Calculated properties

Ga2TeSe (space group Ima2), (001) biaxial strain, ε = -1.5% | HSE06 hybrid DFT | longest distance from Se to its first shell of neighbours 2.423 Å | strain normal to the (001) plane 2.392 %